DFT results

Hf$_{3}$MnIr$_{2}$ in P4/mmm, Ir$_{Mn}^{×}$ center, 24-atom supercell
functional: r²SCAN
density of states within about 0.4 eV of the Fermi level: 0.549 states/eV per atom

PtZn$_{3}$ in Pmmn, Pd$_{Pt}$ center, 1 of 8 replaced
functional: HSE06
density of states within about 0.4 eV of the Fermi level: 0.228 states/eV per atom

infinite-layer CaCuO$_{2}$, Ge$_{Cu}$ center, 1 of 8 replaced
functional: r²SCAN
density of states within about 0.4 eV of the Fermi level: 0.128 states/eV per atom

Sr$_{5}$Bi$_{3}$O in Fmmm, Sr$_{Bi}^{×}$ center (site 1 of 3), 36-atom supercell
functional: HSE06
remark: doubtful: the average over energy may be far from the value at the Fermi level itself, and can even change the other way
density of states within about 0.4 eV of the Fermi level: 0.187 states/eV per atom

Sn$_{5}$Si$_{2}$Ge$_{7}$ in R3m
functional: LDA
density of states within about 0.4 eV of the Fermi level: 0.121 states/eV per atom

BaRh$_{2}$B$_{2}$ in I4/mmm
functional: HSE06
density of states within about 0.4 eV of the Fermi level: 0.196 states/eV per atom

Mg$_{3}$Zn$_{8}$Ga in Cm
functional: LDA
density of states within about 0.4 eV of the Fermi level: 0.272 states/eV per atom

MgLaSn in Fmmm
functional: r²SCAN
density of states within about 0.4 eV of the Fermi level: 0.440 states/eV per atom
shear modulus (Hill average): 34.89 GPa
Young's modulus (Hill average): 85.77 GPa
Poisson's ratio (Hill average): 0.229
longitudinal speed of sound in a polycrystal: 4.296 km/s
transverse speed of sound in a polycrystal: 2.546 km/s

Sr$_{2}$Mg$_{4}$InGe$_{3}$ in P$\bar{4}$m2, v$_{Ge}^{×}$ center (4-fold site), 30-atom supercell
functional: PBEsol
density of states within about 0.4 eV of the Fermi level: 0.275 states/eV per atom

Ca$_{4}$SnP in P4/mmm, Bi$_{Sn}$ center, 1 of 4 replaced
functional: r²SCAN
density of states within about 0.4 eV of the Fermi level: 0.371 states/eV per atom

Mo$_{2}$Cr$_{2}$CN$_{3}$ in P3m1, substitutional vanadium impurity at the chromium site (site 1 of 2), x_V = 25%
functional: LDA
density of states within about 0.4 eV of the Fermi level: 0.474 states/eV per atom

Ti3Ru4Al in Pmmm
functional: r²SCAN
density of states within about 0.4 eV of the Fermi level: 0.384 states/eV per atom

Pt$_{9}$Pd$_{2}$Au in P4/mmm
functional: HSE06
density of states within about 0.4 eV of the Fermi level: 1.059 states/eV per atom

Ti$_{2}$InN in P6$_{3}$/mmc
functional: PBEsol
density of states within about 0.4 eV of the Fermi level: 0.528 states/eV per atom

SrMgZnGa$_{2}$ in I$\bar{4}$m2, Cd$_{Ga}$ center, 1 of 10 replaced
functional: HSE06
density of states within about 0.4 eV of the Fermi level: 0.382 states/eV per atom

PtAu$_{4}$Ag in Cmc2$_{1}$, Ag$_{Au}^{×}$ center (next to 3 Ag, 7 Au and 2 Pt), 36-atom supercell
functional: HSE06
density of states within about 0.4 eV of the Fermi level: 0.277 states/eV per atom

Sc3MoN4 in P2/c, neutral Mo vacancy, 32-atom cell
functional: r²SCAN
density of states within about 0.4 eV of the Fermi level: 0.186 states/eV per atom

WRh$_{5}$ in P$\bar{6}$2m
functional: HISS
density of states within about 0.4 eV of the Fermi level: 0.683 states/eV per atom

Sr2ScPd7P3 in I-4m2, neutral P vacancy (5-fold site), 26-atom cell
functional: r2SCAN+SOC
density of states within about 0.4 eV of the Fermi level: 0.407 states/eV per atom

niobium monosulfide (NbS) in P3m1, Mo$_{Nb}$ center, 1 of 18 replaced
functional: rev-vdW-DF2
density of states within about 0.4 eV of the Fermi level: 0.603 states/eV per atom

La$_{6}$NbO$_{12}$ in R$\bar{3}$
functional: PBEsol
density of states within about 0.4 eV of the Fermi level: 0.838 states/eV per atom
shear modulus (Hill average): 51.53 GPa
Young's modulus (Hill average): 137.1 GPa
elastic constant C11: 205.8 GPa
elastic constant C12: 109.2 GPa
elastic constant C13: 87.67 GPa

Co$_{2}$Ga$_{2}$Ge in P$\bar{3}$m1, Si$_{Ga}$ center, 1 of 12 replaced
functional: HISS
density of states within about 0.4 eV of the Fermi level: 0.370 states/eV per atom

KCuFCl$_{2}$ in I4/mcm, Se$_{Cl}$ center, 1 of 12 replaced
functional: LDA
density of states within about 0.4 eV of the Fermi level: 0.364 states/eV per atom

VNbMo$_{2}$O$_{10}$ in P4mm, Va$_{O}^{×}$ center (next to 1 Nb), 28-atom supercell
functional: r²SCAN
density of states within about 0.4 eV of the Fermi level: 0.279 states/eV per atom
spin polarisation near the Fermi level: 11.51 %
net spin moment of the cell: 4.124 μB
largest spin moment on one atom: 0.674 μB

Mg$_{14}$AgIn in P4/mmm, v$_{Mg}^{×}$ center (site 5 of 5), 32-atom supercell
functional: PBEsol
density of states within about 0.4 eV of the Fermi level: 0.435 states/eV per atom

Sc2SnAs in R-3m, Ti substituting for Sc, 1 in 14
functional: HSE06
density of states within about 0.4 eV of the Fermi level: 0.327 states/eV per atom

Mg9Si5 in P63/m, Co substituting for Mg (4-fold site), 1 in 18
functional: TM
density of states within about 0.4 eV of the Fermi level: 0.296 states/eV per atom

TaNb$_{2}$Mo$_{3}$ in P4/mmm, Ti$_{Nb}$ center, 1 of 8 replaced
functional: PBEsol
density of states within about 0.4 eV of the Fermi level: 0.788 states/eV per atom

Y$_{3}$Pd$_{8}$Au in Cm, Cu$_{Pd}$ center (site 4 of 4), 1 of 24 replaced
functional: WC
remark: doubtful: the cells may differ in a second way, such as a distortion that only some of them made, so their differences needn't come from the stated change
density of states within about 0.4 eV of the Fermi level: 0.460 states/eV per atom

Ti$_{4}$ZnInN$_{2}$ in P$\bar{6}$m2
functional: v2-sregTM
density of states within about 0.4 eV of the Fermi level: 0.469 states/eV per atom

TiCoSi$_{4}$ in R$\bar{3}$m
functional: PBEsol
density of states within about 0.4 eV of the Fermi level: 0.337 states/eV per atom

WAl$_{5}$ in P6$_{3}$22, As$_{Al}$ center (site 2 of 3), 1 of 40 replaced
functional: N12
density of states within about 0.4 eV of the Fermi level: 0.225 states/eV per atom